Calculated properties

Crystal & Symmetry & Case & Functional & Remark & Result \\
\hline
hexagonal SrHOBr & P6$_3$mc, No. 186 & - & HSEsol+SOC & - & mean atomic volume 19.5 Å3/atom \\
trigonal W$_4$S$_3$Se$_5$ & P3m1, No. 156 & -1.2% (0001) biaxial strain & GFN1-xTB (tight binding) & doubtful: it relaxed to a cell whose proportions differ from the given one's by over 8% & minimum optical phonon frequency ω$_{min}$ at the Γ point (imaginary modes negative) 16.52 cm⁻¹ \\